r2SCAN meta-GGA gives Cu3O3F in P-1 a Néel temperature of 43 K.
r2SCAN+SOC predicts that TiVMn in Imma has a magnetocrystalline anisotropy coefficient of 0.27 MJ/m³ and a MCA energy of 0.036 meV per magnetic atom.
r2SCAN with HSE06 band edges predicts that the tungsten vacancy (V_W) in Ca3WO6 in #14 (in the growth that favours it most) has a ΔE_f(q = -4) with the Fermi energy at the VBM of 16.30 eV and a ΔE_f(q = -6) with the Fermi energy at the VBM of 23.82 eV.
r2SCAN+rVV10 and r2SCAN predicts that 2H-SnS2 has a h⁺ polaron eff. mass of 1.6 m_0.
HSE06+SOC gives In0.3125Al0.4375Ga0.25N/gallium nitride, coherently strained to (0001)-oriented GaN a band offset CBM(GaN) − CBM(In0.3125Al0.4375Ga0.25N) of 0.416 eV.
r2SCAN meta-GGA gives the neutral tin vacancy (V_Sn) in PrAgSn in #186 (Sn-rich) (remark: ends as Ag on Sn's site, 3.3 Å from a vacancy of Ag) a defect formation energy of 2.70 eV.
r2SCAN meta-GGA predicts that TlHgScF6 in #149 has an EFG V_zz (Hg) of 12.0 ×10²¹ V/m², a mercury electric field gradient (EFG) asymmetry parameter of 0.00, a magnitude of the Hg quadrupole coupling constant of 112 MHz and a maximum mercury nuclear quadrupole resonance (NQR) frequency of 56.0 MHz.
r2SCAN meta-GGA predicts that Th(AsO4)F in #12 (at 300 K) has a κ_ph with boundary scattering for 100 nm grains of 2.7 W/(m·K) and a heat-capacity-weighted relative anharmonic linewidth (% of phonon frequency) of 2.5.
r2SCAN+SOC predicts that BaSrMn2O5 in #123 has a m_L(Mn) with spins along the c direction of -0.022 μ_B and a m_orb(Mn) for M ∥ a of -0.001 μ_B.
r2SCAN+U gives CoP2O6 in #15 (at 300 K) a lattice thermal conductivity κ_L of an individual 100 nm crystallite along the a axis of 1.6 W/(m·K), an intragranular κ_lat along the b axis (grain size 100 nm) of 2.0 W/(m·K) and a single-grain lattice thermal conductivity κ_l (c axis, 100 nm grain) of 1.8 W/(m·K).
r2SCAN meta-GGA predicts that Se in place of Si at the interface of SiO2 on Si(110), graded model (0.8×10¹⁴ per cm²) (remark: another sort of site lies lower; an idealized interface; this method failed its lab check) has an energy of segregation from the silicon interior to the interface of -0.80 eV and an electron potential energy step due to the dopant, SiO2 side minus Si side of 0.13 eV.
r2SCAN with HSE06 band edges gives Mo on V's site in V2Te2O9 in P21/c (site 4e at -0.0 0.25 0.04, in the growth that favours it most) (remark: further charges may be stable) a ΔE_f(q = +1) with the Fermi energy at the VBM of -2.21 eV and a ΔE_f(q = 0) with the Fermi energy at the VBM of 0.20 eV.
r2SCAN meta-GGA gives the 197Au Mössbauer spectrum of RhAu4 in #87 a quadrupole splitting (QS) at the Au site of 0.23 mm/s, an EFG V_zz (Au) of 1.95 ×10²¹ V/m² and a gold electric field gradient (EFG) asymmetry parameter of 0.93.
HSEsol gives Fe2VSn in #225 a heat of formation of 0.04 eV per atom.
r2SCAN+SOC gives Cs3BAs2 in #15 a S_undoped(900 K) with DOS scattering of -1100 uV/K.
r2SCAN+SOC predicts that MoPt9In2 in #123 has a magnetocrystalline anisotropy coefficient of 0.37 MJ/m³ and a MCA energy of 0.44 meV per magnetic atom.
r2SCAN meta-GGA gives ZrTi4Mn5 in P4/mmm a Curie temperature of 930 K, a MFA critical temperature T_c of 1130 K, a Curie-Weiss temperature θ_CW of 1120 K, an energy width of the spin-wave spectrum of 556 meV, a D_sw of 1100 meV Å² and an exchange stiffness constant of 21 pJ/m.
r2SCAN+SOC gives holes in Rb3HSe2O8 in #15 (remark: The holes are so heavy that they may hop rather than move in bands, which the calculation assumes) a Seebeck coefficient α for a doping density of 1e+21/cm³ at 300 K of 152 uV/K.
r2SCAN with HSE06 band edges predicts that Nb on Mo's site in MoO3 in Pna21 has a triple donor level (3+/2+) above E_v of 0.90 eV and a triple donor level (3+/2+) below E_c of 2.18 eV.
r2SCAN+rVV10 predicts that BaPd2SnBi in #11 has an elastic tensor component C35 of 0.6 GPa.
r2SCAN meta-GGA predicts that BiMnCr2O8 in #65 has a D_sw of 486 meV Å² and an exchange stiffness constant of 3.1 pJ/m.
r2SCAN+rVV10 gives SrZn in P63/mmc an EFG V_zz (Sr) of 0.40 ×10²¹ V/m², a strontium electric field gradient (EFG) asymmetry parameter of 0.00, a magnitude of the Sr quadrupole coupling constant of 2.93 MHz and a maximum strontium nuclear quadrupole resonance (NQR) frequency of 0.489 MHz.
r2SCAN meta-GGA predicts that BaLaMg2 in #123 has a modulus of rigidity (G) of 14.7 GPa and a universal anisotropy factor A_U of 2.1.
r2SCAN shifted to the HSE06 gap gives Li4FeN2 in #2 a refractive index n (λ → ∞) of 2.44, an electronic contribution to the dielectric constant of 6.04, an index of refraction at 589 nm of 3.00, a double refraction at long wavelengths of 0.641, an optical anisotropy Δn (589 nm) of 1.134 and an energy at which direct absorption first reaches 1 per micrometre of 1.72 eV.